DFT results

r2SCAN+rVV10 with HSE06 band edges gives tetragonal BaAl2Te4(100) on anti-Ruddlesden-Popper Ca4P2O(001) a VBM of BaAl2Te4 relative to Ca4P2O of -1.42 eV and a CBM of BaAl2Te4 relative to Ca4P2O of -1.44 eV.

r2SCAN+rVV10 with HSE06 band edges gives tetragonal SnO2(101) on tetragonal TeO2(101), coincidence cell 2 a VBM of SnO2 relative to TeO2 of -0.743 eV and a CBM of SnO2 relative to TeO2 of -2.02 eV.